Computed values

HSE06 on r2SCAN geometries run on a-InGaZnO4 at a low density of 5.24 g/cm³, Zn atom (bonded to 4 O; 3.86 Å from the defect) at interstitial H (charge +1; as a hydroxyl; nearest metals Zn at 2.4 Å, Zn at 2.5 Å, In at 2.7 Å, Ga at 3.5 Å and In at 3.6 Å) (remark: such values missed their lab check; a learned potential made the glass) finished: quadrupole coupling C_Q of ⁶⁷Zn = 32.7 MHz